Simulation summary

Q: What does HLE17 give for Ag1 C1 N1 Te1 in Pnnm, No. 58?
A: The directional harmonic mean hole mass ⟨1/m_h*⟩⁻¹ is 0.639 m_0 and the median optical excitation energy is 5.956 eV.

Q: What does DFT-PBEsol give for Ag1 Gd1 La2 in I4/mmm, No. 139?
A: The cell volume per atom is 29.0 Å3/atom.

Q: What does TASK give for Cd2 Fe3 Tl1 in P4/mmm, No. 123?
A: The net magnetic moment μ is 1.47 Bohr magnetons per atom.

Q: What does MACE-MPA-0+D3(BJ) (machine-learned potential) give for C3H5AuClN in P21/m (remark: doubtful: it relaxed to a cell whose proportions differ from the given one's by over 8%; without LO-TO splitting)?
A: The ω_max(Γ) is 3080 cm⁻¹.